Formula	Case	Method	Remark	Initial-state Zn 1s binding-energy shift (relative to its element's mean in the defect-free film) [eV]	Initial-state Zn 1s binding-energy shift (relative to the same atom without the defect) [eV]
amorphous In-Ga-Zn oxide (In:Ga:Zn = 2:3:1)	Zn atom (bonded to 4 O; to 5 O without the defect; 2.63 Å from the defect) at an O vacancy with one H 3.9 Å away (charge -1; as H on metal; the missing O was bonded to 1 In, 2 Ga and 1 Zn; the metals nearest to the vacant site are Zn at 1.5 Å, Ga at 1.8 Å, Ga at 2.1 Å, Zn at 2.6 Å and In at 3.6 Å)	r2SCAN	not checked against measurements; a learned potential made the glass; metals trap two of the electrons, and in HSE06 such forms are almost never as stable as charge +1; without the cell's charged background, about 0.2 eV higher per unit of positive charge; with the core hole its sign may differ	0.23	-0.36
a-In-Zn-O (cation ratio In:Zn = 1:3)	Zn atom (bonded to 3 O; to 4 O without the defect; 2.29 Å from the defect) at an O vacancy holding two H (charge 0; as two H on metals; the missing O was bonded to 4 Zn; nearest metals Zn at 1.7 Å, Zn at 2.0 Å, Zn at 2.5 Å, Zn at 3.1 Å and Zn at 3.4 Å)	r2SCAN	not checked against measurements; a learned potential made the glass; includes a lasting rearrangement of the glass; with the core hole its sign may differ	0.50	0.68
amorphous Ga-Zn oxide (Ga:Zn = 1:2)	Zn atom (bonded to 4 O; 3.32 Å from the defect) at an O vacancy with one H 3.9 Å away (charge -1; as H on metal; the missing O was bonded to 4 Zn; the metals nearest to the vacant site are Zn at 1.6 Å, Zn at 1.8 Å, Zn at 1.9 Å, Zn at 2.1 Å and Zn at 2.9 Å)	r2SCAN	not checked against measurements; a learned potential made the glass; it may ionize in a larger cell; metals trap two of the electrons, and in HSE06 such forms are almost never as stable as charge +1; without the cell's charged background, about 0.2 eV higher per unit of positive charge; with the core hole its sign may differ	0.04	-0.13
amorphous InGaZnO4	Zn atom (bonded to 4 O; 3.36 Å from the defect) at an O vacancy (charge +2; the missing O was bonded to 2 Ga and 1 Zn; nearest metals Zn at 2.1 Å, Ga at 2.4 Å, Zn at 2.9 Å, Ga at 2.9 Å and In at 3.1 Å)	r2SCAN	not checked against measurements; a learned potential made the glass; without the cell's charged background, about 0.2 eV higher per unit of positive charge; with the core hole its sign may differ	0.19	0.04
amorphous indium gallium zinc oxide with an atomic ratio of In:Ga:Zn = 1:3:2	Zn atom (bonded to 4 O; 2.77 Å from the defect) at an O vacancy with one H 3.9 Å away (charge -1; as H on metal; the missing O was bonded to 1 Ga and 3 Zn; the metals nearest to the vacant site are Ga at 1.6 Å, Zn at 1.6 Å, Ga at 2.0 Å, Ga at 3.2 Å and Ga at 3.3 Å)	r2SCAN	not checked against measurements; a learned potential made the glass; it may ionize in a larger cell; metals trap two of the electrons, and in HSE06 such forms are almost never as stable as charge +1; without the cell's charged background, about 0.2 eV higher per unit of positive charge; with the core hole its sign may differ	0.56	0.02
a-In-Zn-O (cation ratio In:Zn = 1:5)	Zn atom (bonded to 4 O; 2.66 Å from the defect) at interstitial H (charge +1; as a hydroxyl; nearest metals Zn at 2.2 Å, Zn at 2.3 Å, Zn at 2.4 Å, Zn at 2.5 Å and Zn at 2.6 Å)	r2SCAN	not checked against measurements; a learned potential made the glass; without the cell's charged background, about 0.2 eV higher per unit of positive charge; with the core hole its sign may differ	-0.07	-0.04
amorphous indium gallium zinc oxide with an atomic ratio of In:Ga:Zn = 1:1:4	Zn atom (bonded to 3 O and 1 H; to 4 O without the defect; 1.67 Å from the defect) at an O vacancy holding two H (charge 0; as two H on metals; the missing O was bonded to 2 In and 2 Zn; nearest metals In at 2.0 Å, Zn at 2.1 Å, Zn at 2.2 Å, In at 2.9 Å and Ga at 3.1 Å)	r2SCAN	not checked against measurements; a learned potential made the glass; with the core hole its sign may differ	0.68	0.72
amorphous indium gallium zinc oxide with an atomic ratio of In:Ga:Zn = 1:3:6	Zn atom (bonded to 3 O; to 4 O without the defect; 1.81 Å from the defect) at an O vacancy with one H 2.9 Å away (charge -1; as H on metal; the missing O was bonded to 1 Ga and 2 Zn; the metals nearest to the vacant site are Ga at 1.5 Å, Zn at 1.7 Å, Zn at 1.8 Å, Zn at 2.7 Å and Ga at 3.3 Å)	r2SCAN	not checked against measurements; a learned potential made the glass; metals trap two of the electrons, and in HSE06 such forms are almost never as stable as charge +1; without the cell's charged background, about 0.2 eV higher per unit of positive charge; with the core hole its sign may differ	0.51	0.60
a-In-Zn-O (cation ratio In:Zn = 2:1)	Zn atom (bonded to 4 O; 3.89 Å from the defect) at an O vacancy (charge +2; the missing O was bonded to 3 In and 1 Zn; nearest metals In at 2.3 Å, In at 2.5 Å, In at 2.6 Å, In at 2.8 Å and Zn at 2.9 Å)	r2SCAN	not checked against measurements; a learned potential made the glass; includes a lasting rearrangement of the glass; without the cell's charged background, about 0.2 eV higher per unit of positive charge; with the core hole its sign may differ	0.25	-0.27
amorphous indium gallium zinc oxide with an atomic ratio of In:Ga:Zn = 1:1:2	Zn atom (bonded to 3 O; to 4 O without the defect; 2.25 Å from the defect) at an O vacancy with one H 3.7 Å away (charge -1; as H on metal; the missing O was bonded to 2 Ga and 1 Zn; the metals nearest to the vacant site are Zn at 1.4 Å, In at 1.9 Å, Zn at 2.3 Å, Ga at 3.0 Å and Zn at 3.3 Å)	r2SCAN	not checked against measurements; a learned potential made the glass; metals trap two of the electrons, and in HSE06 such forms are almost never as stable as charge +1; without the cell's charged background, about 0.2 eV higher per unit of positive charge; with the core hole its sign may differ	0.81	1.37
amorphous Ga-Zn oxide (Ga:Zn = 2:1)	Zn atom (bonded to 3 O; to 4 O without the defect; 2.70 Å from the defect) at an O vacancy (charge +2; the missing O was bonded to 2 Ga and 2 Zn; nearest metals Ga at 2.2 Å, Zn at 2.4 Å, Ga at 2.4 Å, Zn at 2.7 Å and Zn at 2.8 Å)	r2SCAN	not checked against measurements; a learned potential made the glass; without the cell's charged background, about 0.2 eV higher per unit of positive charge; with the core hole its sign may differ	0.62	0.46
a-In-Zn-O (cation ratio In:Zn = 5:1)	Zn atom (bonded to 5 O; 3.72 Å from the defect) at an O vacancy (charge +2; the missing O was bonded to 4 In; nearest metals In at 2.3 Å, In at 2.7 Å, In at 2.7 Å, In at 2.8 Å and In at 3.4 Å)	r2SCAN	not checked against measurements; a learned potential made the glass; without the cell's charged background, about 0.2 eV higher per unit of positive charge; with the core hole its sign may differ	0.10	-0.15
a-In-Zn-O (cation ratio In:Zn = 1:2)	Zn atom (bonded to 4 O; 3.22 Å from the defect) at interstitial H (charge -1; as H on metal; nearest metals Zn at 1.7 Å, In at 2.0 Å, Zn at 2.7 Å, In at 2.8 Å and Zn at 2.9 Å)	r2SCAN	not checked against measurements; a learned potential made the glass; usually not the lowest form at this charge; includes a lasting rearrangement of the glass; without the cell's charged background, about 0.2 eV higher per unit of positive charge; with the core hole its sign may differ	-0.22	-0.11
a-Ga-Zn-O (cation ratio Ga:Zn = 1:1)	Zn atom (bonded to 4 O; 3.99 Å from the defect) at interstitial H (charge -1; as H on metal; nearest metals Ga at 1.5 Å, Zn at 2.8 Å, Zn at 2.9 Å, Ga at 3.1 Å and Ga at 3.2 Å)	r2SCAN	not checked against measurements; a learned potential made the glass; usually not the lowest form at this charge; without the cell's charged background, about 0.2 eV higher per unit of positive charge; with the core hole its sign may differ	-0.01	-0.08
a-In-Zn-O (cation ratio In:Zn = 1:1)	Zn atom (neighbours O at 1.97, 1.99, 2.01 and 2.13 Å; nearest metal Zn at 2.85 Å; 2.23 Å from the defect) at interstitial H (charge +1; as a hydroxyl; nearest metals Zn at 2.2 Å, In at 2.6 Å, In at 2.7 Å, In at 2.7 Å and In at 2.9 Å)	r2SCAN	not checked against measurements; a learned potential made the glass; without the cell's charged background, about 0.2 eV higher per unit of positive charge; with the core hole its sign may differ	0.28	0.25
a-Ga-Zn-O (cation ratio Ga:Zn = 1:5)	Zn atom (bonded to 4 O and 1 H; to 4 O without the defect; 2.23 Å from the defect) at an O vacancy holding one H (charge -1; as H on metal; the missing O was bonded to 2 Ga and 1 Zn; nearest metals Ga at 1.4 Å, Ga at 1.6 Å, Zn at 1.7 Å, Zn at 3.2 Å and Zn at 3.3 Å)	r2SCAN	not checked against measurements; a learned potential made the glass; it may ionize in a larger cell; metals trap two of the electrons, and in HSE06 such forms are almost never as stable as charge +1; without the cell's charged background, about 0.2 eV higher per unit of positive charge; with the core hole its sign may differ	-0.34	-0.34